Calculated properties

HSE06 hybrid DFT gives interstitial H near the interface of Al2O3 on 4H-SiC(0001) (5.1 Å into the 4H-SiC from interface 2, the C face, (000-1), of 4H-SiC against Al2O3, bonded to 1 C + 1 Si at charge +1, bonded to 3 Si at charge -1) (remark: one site in one model; a metastable level; this method missed its lab check) a defect level (0/-1) above EV of a-Al2O3 of 3.80 eV and an Ec − E(0/-1), amorphous Al2O3 of 1.64 eV.
HSE06 hybrid DFT predicts that a near-interface V_Ga at Al2O3/Ga-terminated GaAs(001) (3.2 Å into the GaAs from interface 1, the upper cation-terminated (001) face of GaAs against Al2O3, at a site bonded to 4 As) (remark: one site in one model; a metastable level; includes a wider rearrangement of the stack; not converged with the cell's size; this method missed its lab check) has a defect level (-1/-2) above EV of a-Al2O3 of 3.89 eV and an Ec − E(-1/-2), amorphous Al2O3 of 1.55 eV.
TASK gives O vacancy near the amorphous Al2O3/amorphous SiO2 interface (5.2 Å into the amorphous Al2O3 from interface 1) (remark: one site in one model; the same calculation in HSE06 missed its lab check) a defect level (0/-2) above EV of a-Al2O3 of 4.58 eV.